First-principles data

Crystal  Space group  System  Method  Remark  Result
LaAlF6  Fm-3m  uniaxially strained by +2% along [110]  r²SCAN  doubtful  reciprocal of the direction-averaged inverse hole effective mass 5.706 m_e
TiRuRhAl  F-43m  -  GGA-PBEsol  -  volume 13.6 Å³ per atom
SrCaSn2O6  Pmn21  -  HSE  -  calculated lowest direct bandgap 3.847 eV
LiTiRhPb  F-43m  -  HSE  -  ν_VRH 0.332; longitudinal wave velocity of the polycrystalline aggregate 4.585 km/s; transverse elastic wave velocity in the polycrystal 2.298 km/s; Θ_D (elastic) 305.9 K
Fe2Pt2PdNi2  C2/m  uniaxially strained by +1% along [001]  GGA-PBEsol  -  volume 12.8 Å³ per atom
Hf2Ir2Co2InGa  I-4  -  HLE17  -  net magnetic moment μ 0.28 μ_B/atom
Fe2Co3PtNi2  Pmm2  -  EAM (force field)  without LO-TO splitting  maximum zone-center phonon frequency (no LO-TO splitting) 300 cm^-1
Li3PO4  I-42m  -  AM05  doubtful  reciprocal of the direction-averaged inverse hole effective mass 5.686 m_e
TaW2CN2  P3m1  -  r²SCAN  -  electronic density of states near the Fermi level (within about 0.2 eV) 0.322 states/eV per atom
Cr3Mo3Sn2  R-3  -  HSE  -  volume 14.8 Å³ per atom
TiFeNiGa  F-43m  -  PBEsol+SOC  not the ground state  electronic density of states near the Fermi level (within about 0.2 eV) 0.684 states/eV per atom; largest local magnetic moment (spin contribution) 0.677 μB; magnitude of the largest atomic orbital magnetic moment 0.014 μB
WNi3  P2_1/m  -  EAM (force field)  doubtful: it relaxed to a cell whose proportions differ from the given one's by over 8%  volume 12.0 Å³ per atom
Hf2Ag2ZnF14  C2/m  -  MACE-MPA-0 (machine-learned potential)  -  volume 15.0 Å³ per atom
EuPt  P63/mmc  -  r²SCAN  -  longitudinal wave velocity of the polycrystalline aggregate 3.160 km/s; transverse elastic wave velocity in the polycrystal 1.585 km/s; Θ_D (elastic) 179.5 K
KRb5Ag2Br4  C2/m  uniaxially strained by -2.25% along [100]  RS-DDH  -  calculated bandgap energy 3.27 eV
InB2Sb3  Imm2  -  GGA-PBEsol  -  volume 22.4 Å³ per atom
CsTlCu2Cl4  I222  -  HSE  doubtful: it relaxed to a cell whose proportions differ from the given one's by over 8%  formation energy -1.13 eV atom⁻¹
Al4ZrGeSe10  Amm2  -  GGA-PBEsol  -  volume 24.2 Å³ per atom
Rb2PdO2  Immm  -  GGA-PBEsol  -  static dielectric constant 9.9
Ir4Mn  C2/m  at p = 4 GPa  r²SCAN  -  volume 13.9 Å³ per atom
MgZrPd2  P4/mmm  -  TM  -  electronic density of states near the Fermi level (within about 0.2 eV) 0.795 states/eV per atom; Fermi velocity averaged over the Fermi surface 3.831 10⁵ m/s; relative energy vs. the Fm-3m polymorph 24.80 meV per atom
AgPtCuAl5  P4mm  uniaxially strained by -0.75% along [001]  GGA-PBEsol  -  electronic density of states near the Fermi level (within about 0.2 eV) 0.297 states/eV per atom; strain energy per atom 0.345 meV per atom; applied uniaxial stress (σ > 0 for tension) -0.885 GPa
Zr2MoGe2  P4/mbm  (100) in-plane biaxial strain of +1%  GGA-PBEsol  doubtful: the k-mesh, or the interpolation on it, may be too coarse  electronic density of states near the Fermi level (within about 0.2 eV) 0.295 states/eV per atom
C7H5IO2  P2_1  at p = 3 GPa  r2SCAN+D3(BJ)  -  a-axis length 3.726 Å; b 5.702 Å; c-axis lattice parameter 14.29 Å; crystallographic density D_x 2.713 g/cm^3; average nearest-neighbor distance 1.199 Å; shortest H–X distance (X in the first shell) 1.013 Å